Simulation summary

| Crystal | Space group | Case | Method | Result | observed |
|---|---|---|---|---|---|
| EuGe39Se32S8 | P1, no. 1 | - | r2SCAN | compression modulus 20 GPa | - |
| Cu2HgIn2S5 | Cm, no. 8 | - | the study of doping limits (r2SCAN, against HSE06's band edges) | n-type pinning energy below the CBM 0.06 eV; p-type Fermi level limit above E_v 0.13 eV | - |
| cristobalite-type BPO4 | I-4 | ion: H, by: interstitial, directions: 3 | a learned potential (on structures that it relaxed and DFT didn't) | energy barrier for interstitial hydrogen migration in three dimensions from a machine-learned interatomic potential 0.72 eV | - |
| Mn7Ni8Al5 | I4/mmm, no. 139 | - | r2SCAN | calculated density 6.63 g/cm^3; decomposition energy (negative if stable) 2 meV/atom; crystal binding energy relative to isolated atoms 4.33 eV/atom; density of states at the Fermi energy 0.47 per eV per atom | - |
| Sc5Hf6N12 | P-3m1, no. 164 | - | r2SCAN | shear modulus G 127 GPa; tensile modulus 316 GPa | - |
| LuScN2 | R-3m, no. 166 | - | r2SCAN | calculated band-gap energy 0.2 eV | - |
| Nb14CrB30 | P6/mmm, no. 191 | - | r2SCAN | maximum on-site magnetic moment 2.70 μB; net magnetization 0.09 T; absolute spin polarisation at the Fermi level 11 %; energy of the lowest non-ferromagnetic order relative to the ferromagnetic state 12 meV per magnetic atom | - |
| CuFeS2 | Pmc2_1, no. 26 | - | r2SCAN | formation energy from the elements -0.5 eV/atom | CuFeS2 (tetragonal, I-42d): formation enthalpy = -190.4 kJ/mol (298 K) |
| HfZr2 | P6/mmm | (20-21) surface | r2SCAN | surface energy 2.0 J/m^2 | - |
| Pb3BiRhIr3O14 | R-3m, no. 166 | - | r2SCAN | calculated band-gap energy 0.0 eV | - |
| Ca23HfSn4O32 | Amm2 | - | r2SCANh | calculated fundamental gap including spin–orbit effects 2.35 eV; calculated density 4.02 g/cm^3; decomposition energy (negative if stable) 76 meV/atom | - |
| Ta5Al2C4N4 | P-3m1, no. 164 | (0001) surface | r2SCAN | surface energy 0.2 J/m^2 | - |
| ScCu2Ga | P4/mmm, no. 123 | - | r2SCAN | calculated density 6.65 g/cm^3; decomposition energy (negative if stable) 232 meV/atom; crystal binding energy relative to isolated atoms 3.85 eV/atom; density of states at the Fermi energy 0.35 per eV per atom | - |
| CaTbGe3 | P2_1/m, no. 11 | - | r2SCAN | formation energy from the elements -0.7 eV/atom | - |
| KC3ON4H | C2/c, no. 15 | - | r2SCAN | weighted surface energy of the Wulff shape 0.45 J/m^2; dominant facet family's share of the equilibrium crystal shape (ECS) area 49 %; flatness of the equilibrium crystal habit 1.38; crystal elongation from the Wulff construction 2.54; ECS sphericity 0.74; formation energy of a 5-nanometer particle -0.415 eV/atom | - |
| Ba3NTe | Imma, no. 74 | (001) surface | r2SCAN | surface energy 0.2 J/m^2 | - |
| Tm2Ni3Si5 | Ibam, no. 72 | (021) surface, no spin | r2SCAN | WF 4.3 eV | - |
| Ni16Si7PoO32 | P-43m | - | B3LYP | calculated band-gap energy 4.1 eV | - |
| ordered Ge0.875Si0.125 | R3m, no. 160 | - | DD-RSH-CAM with spin-orbit coupling | calculated DD-RSH-CAM E_g(min. direct) − E_g(fundamental) 0.02 eV | - |
| ScGaO3 | Pnma, no. 62 | - | r2SCAN+rVV10 | shear modulus G 70 GPa; tensile modulus 184 GPa | - |
| Sc2CuSi | P2_1/m, no. 11 | - | r2SCAN+rVV10 | net magnetic moment μ 0.2 μB/atom | - |
| ThCoAlH2 | P6_3/mmc, no. 194 | (10-12) surface | RPBE | RPBE molecular adsorption energy of N2 -0.47 eV | - |
| V3Ni2Si | Fd-3m, no. 227 | - | PBEsol | formation energy from the elements -0.3 eV/atom | - |
| Sc2ZrGa | Cmcm, no. 63 | - | r2SCAN | maximum on-site magnetic moment 0.61 μB; net magnetization 0.29 T; absolute spin polarisation at the Fermi level 13 %; energy of the lowest non-ferromagnetic order relative to the ferromagnetic state 16.3 meV per magnetic atom | - |